{"compound": "V2ReMn", "space_group": "Fm-3m", "method": "r2SCAN", "largest atomic moment [μB]": 2.65, "magnetisation [T]": 0.04, "size of the spin polarisation at Fermi level [%]": 26}
{"compound": "CoHO2", "space_group": "Cmc2_1, orthorhombic", "system": "no spin", "method": "r2SCAN+U", "formation energy [eV per atom]": -1.2}
{"compound": "CuN3Si2", "space_group": "Cmc2_1, orthorhombic", "method": "r2SCAN, on the structure from HSE06, of the electrons alone, at long wavelengths", "refractive index in r2SCAN": 2.295, "birefringence in r2SCAN": 0.022}
{"compound": "F6GeOS2", "space_group": "P1, triclinic", "method": "HSE06", "calculated least direct gap [eV]": 4.40}